Calculated properties

| Compound | Symmetry | Case | Functional | Theoretical band gap [eV] | lab value |
|---|---|---|---|---|---|
| w-BN | P63mc | - | DFT-LDA | 4.95 | BN (phase not stated): band gap = 5.9 eV (298 K) |
| cubic K₂SnBr₆ | No. 225 | at the lattice parameters of K₂SeBr₆ | r2SCAN+rVV10 | 1.46 | - |